Calculated properties

## Ca2CuIn in P4/mmm
rev-vdW-DF2 results
calculated Eg: 0.00 eV

## Tl2O2ClBr in Pmm2
LDA results
calculated Eg: 0.55 eV